Calculated properties

* Ca$_3$NZn (Pm$\bar{3}$m): r2SCAN D(E) averaged from about 0.4 eV below to about 0.4 eV above E$_F$ 0.572 states/eV per atom
* ordered Mg$_{0.5}$Zn$_{0.5}$SiSbAs (C2): PET-OMAD-S (machine-learned potential) formation energy from the elements -0.07 eV/atom
* F$_6$RhSr (R$\bar{3}$m), neutral fluorine vacancy, 24-atom supercell: TASK D(E) averaged from about 0.4 eV below to about 0.4 eV above E$_F$ 0.405 states/eV per atom, near-E$_F$ spin polarization -72.73 %, net spin magnetic moment per cell 2 μ_B, maximum local spin moment 0.661 μ_B
* SrBi2O4 (C2/m), Re substituting for Bi (site 1 of 2), 1 in 8: r2SCAN+rVV10 lattice constant a 19.20 Å, lattice constant b 4.221 Å, c lattice constant 6.227 Å, mean dopant-site bond length (CN = 4) 1.916 Å, relative change in volume per atom 0.428 %